Simulation summary

DLPNO-CCSD(T)/CBS//B3LYP-D4 plus ωB97M-V/SMD solvation predicts that the aqueous cleavage of the Si-O bond of Si(CH3)(OH)2-OSiH3 (a cluster model of a low-k organosilicate) by water (2 further explicit waters, in pure water, associative path) (remark: this method missed its lab check) has a free energy of activation ΔG_act (25 °C, max. rise from reactants or any prior minimum) of 128.1 kJ/mol and a log10 of the Eyring rate constant per bond (s⁻¹) in pure water at 25 °C of -9.6.
PBE0-D3(BJ)/SMD//B3LYP-D4 gives SiGe etching by aqueous HF2⁻ plus NH4⁺ (cluster Ge(OH)3-SiH3, Ge-Si bond broken) (+3 explicit H2O, [etchant] = 1 mol/L, preassociated, alternative path 2 (not the lowest), associative) (remark: this method missed its lab check; a structure keeps a stray imaginary mode; ωB97M-V's barriers for Ge and SiGe are far above those from measured etch rates) a free energy of activation ΔG_act (25 °C, max. rise from reactants or any prior minimum) of 160.7 kJ/mol.